Ru3Nb3CN5 (#99)
functional: PBEsol
density of states within about 0.4 eV of the Fermi level: 0.521 states/eV per atom
largest spin moment on one atom: 0.104 μB

In3Al3N5P (#156), (0001) in-plane biaxial strain of +2.4%
functional: r2SCAN
density of states within about 0.4 eV of the Fermi level: 0.061 states/eV per atom
mean in-plane stress, positive in tension: 5.382 GPa

Te (Pbam), at 4 GPa
functional: AM05
remark: doubtful: differences from other cells or methods may come from unequal k-meshes, smearings or other settings
density of states within about 0.4 eV of the Fermi level: 0.550 states/eV per atom
enthalpy relative to the Pm-3m structure: 3.44 meV/atom

TaNbP2 (Pmm2), Pmm2 order with 25% unlike pairs
functional: revPBE
density of states within about 0.4 eV of the Fermi level: 0.223 states/eV per atom

Si8CGe7 (Amm2), +2% uniaxial strain along [100], other dimensions held
functional: r2SCAN
density of states within about 0.4 eV of the Fermi level: 0.054 states/eV per atom
energy relative to the unstrained cell: 4.232 meV/atom
uniaxial stress, positive in tension: 3.439 GPa

Sr2FeOsO6 (#123), P4/mmm-ordered, unlike-pair fraction 67%
functional: PBE
remark: doubtful
density of states within about 0.4 eV of the Fermi level: 0.482 states/eV per atom
largest spin moment on one atom: 3.516 μB

Ti2HfO5 (#8), (001) in-plane biaxial strain of -2.4%
functional: r2SCAN
density of states within about 0.4 eV of the Fermi level: 0.288 states/eV per atom
energy relative to the unstrained cell: 16.39 meV/atom
mean in-plane stress, positive in tension: -9.647 GPa

CeYCo6B4 (#191), +3% biaxial strain in (0001), no Poisson relaxation
functional: PBEsol
density of states within about 0.4 eV of the Fermi level: 0.692 states/eV per atom
mean in-plane stress, positive in tension: 13.61 GPa

LiPtGaCl6 (P-31c)
functional: r2SCAN
remark: doubtful: a missing or small moment may come from starting with too little spin, or none
density of states within about 0.4 eV of the Fermi level: 0.448 states/eV per atom

ordered Ba0.5Ca0.5Si2 (#20), (010) in-plane biaxial strain of +2.25%
functional: vdW-DF2
density of states within about 0.4 eV of the Fermi level: 0.211 states/eV per atom

HfZr2NbO8 (#25), (001) in-plane biaxial strain of +2%
functional: rev-vdW-DF2
remark: doubtful
density of states within about 0.4 eV of the Fermi level: 0.248 states/eV per atom

Ti2WC2Si (#186)
functional: PBE
density of states within about 0.4 eV of the Fermi level: 0.348 states/eV per atom

TiFe2Co2Ni7 (P-4m2), on the lattice of MnFe2Co2Ni7
functional: MS2
density of states within about 0.4 eV of the Fermi level: 0.435 states/eV per atom
spin polarisation near the Fermi level: -30.52 %
largest spin moment on one atom: 3.039 μB

Ca2OsO4 (Cmce)
functional: r2SCAN
density of states within about 0.4 eV of the Fermi level: 0.251 states/eV per atom
spin polarisation near the Fermi level: -47.73 %
largest spin moment on one atom: 1.501 μB

Ba3RhNbO7 (#107), +2.4% biaxial strain in (100), no Poisson relaxation
functional: WC
remark: doubtful
density of states within about 0.4 eV of the Fermi level: 0.235 states/eV per atom

Si2CGe (#156), sheared by +4.5% between the [11-20] and [1-100] axes
functional: GFN1-xTB (tight binding)
density of states within about 0.4 eV of the Fermi level: 0.117 states/eV per atom
energy relative to the unstrained cell: 6.174 meV/atom
shear stress: 2.683 GPa

ordered Sn0.75Si0.75Ge0.5C (#156), at 5 GPa
functional: LDA
density of states within about 0.4 eV of the Fermi level: 0.143 states/eV per atom

V2RuCoSi2 (#31), sheared by +3.6% between the [010] and [001] axes
functional: WC
density of states within about 0.4 eV of the Fermi level: 0.934 states/eV per atom
energy relative to the unstrained cell: 5.392 meV/atom
shear stress: 3.822 GPa

alpha-tin monoxide
functional: r2SCAN+rVV10
density of states within about 0.4 eV of the Fermi level: 0.037 states/eV per atom
shear modulus (Hill average): 30.55 GPa
Young's modulus (Hill average): 75.04 GPa
elastic constant C11: 108.7 GPa
elastic constant C12: 94.11 GPa
elastic constant C13: 14.87 GPa

VNb2TaO8 (P2/m)
functional: PBE
remark: doubtful
density of states within about 0.4 eV of the Fermi level: 0.462 states/eV per atom

ordered Zr0.25Ti0.75Si2 (#38), +0.8% uniaxial deformation along [010]
functional: PBEsol
density of states within about 0.4 eV of the Fermi level: 0.290 states/eV per atom
energy relative to the unstrained cell: 0.599 meV/atom
uniaxial stress, positive in tension: 1.766 GPa

Mg3Hg3S5Se (#156), lattice fixed to that of Mg3Pb3S5Se
functional: PBEsol
density of states within about 0.4 eV of the Fermi level: 0.165 states/eV per atom

Cd3Sn2MgSe6 (P4mm)
functional: vdW-DF-cx
remark: doubtful: the average over energy may be far from the value at the Fermi level itself, and can even change the other way
density of states within about 0.4 eV of the Fermi level: 0.196 states/eV per atom

SnGe (Pmma)
functional: PBEsol
density of states within about 0.4 eV of the Fermi level: 0.123 states/eV per atom

Hf4Ti3C3N4 (#107), lattice fixed to that of Hf4Zr3C3N4
functional: PBE
density of states within about 0.4 eV of the Fermi level: 0.357 states/eV per atom

ZnMn2Te4 (#227)
functional: rev-vdW-DF2
density of states within about 0.4 eV of the Fermi level: 0.540 states/eV per atom
spin polarisation near the Fermi level: 27.64 %
largest spin moment on one atom: 3.715 μB

NbReS2Te2 (#31)
functional: LDA
density of states within about 0.4 eV of the Fermi level: 0.395 states/eV per atom

Mo2Cu (#164), lattice fixed to that of Co2Cu
functional: PBEsol
density of states within about 0.4 eV of the Fermi level: 0.771 states/eV per atom

WSeO6 (Pmma)
functional: PBE
remark: doubtful
density of states within about 0.4 eV of the Fermi level: 0.377 states/eV per atom

CuFe2Co2Ni7 (#115), sheared by +3.38% between the [110] and [001] axes
functional: PW91
density of states within about 0.4 eV of the Fermi level: 0.965 states/eV per atom
spin polarisation near the Fermi level: -54.99 %
largest spin moment on one atom: 2.659 μB

Zr3CN2 (#12), C2/m-ordered, unlike-pair fraction 50%
functional: r2SCAN
density of states within about 0.4 eV of the Fermi level: 0.266 states/eV per atom

ordered CoGe1.75Si0.25 (#5), +1.5% uniaxial deformation along [100]
functional: RPBE
density of states within about 0.4 eV of the Fermi level: 0.421 states/eV per atom